r²SCAN run on Cu5Si [P-62m] finished: B0 = 167 GPa
r²SCAN run on Fe3Ir2Ga [Immm] finished: maximum local magnetic moment = 3.14 μ_B, saturation magnetic polarisation Js = 1.43 T, magnitude of the spin polarization at the Fermi level = 34 %, energy of the lowest non-ferromagnetic order relative to the ferromagnetic state = 27 meV per magnetic atom
r2SCAN+U run on BiFeO4 [Pnc2] finished: B0 = 164 GPa
r²SCAN run on rhombohedral DyOF, (0001) surface plane finished: surface energy σ = 0.54 J m⁻²
r²SCAN run on HfZrRu2 [Fm-3m] finished: modulus of rigidity (G) = 99 GPa, Young's modulus (Y) = 256 GPa
DD-r2SCANH with spin-orbit coupling run on SrZrO3 [Pnma] finished: DD-r²SCANH direct–fundamental gap difference Eg,dir − Eg = 0.03 eV
r2SCAN+rVV10 run on KCuO2 [Cmcm] finished: modulus of rigidity (G) = 20 GPa, Young's modulus (Y) = 51 GPa
r²SCAN run on KCu2H3P2O8F2 [C2/m] finished: average volume per atom = 11.0 Å³/atom
r²SCAN run on LuScCu4 [F-43m] finished: net spin moment = 0.00 μ_B/atom
r²SCAN run on NaGdTiO4 [Pbcm] finished: average volume per atom = 12.6 Å³/atom
HSE run on ZnTiNb2O8 [P-4m2] finished: computed direct band gap = 3.58 eV
r²SCAN run on Ni16Pt16Ge6Si24BAs [P1] finished: density = 9.91 g/cm^3, decomposition energy (negative if stable) = 41 meV per atom, cohesive energy of the solid = 5.35 eV atom⁻¹, density of states at the Fermi level = 0.33 per eV per atom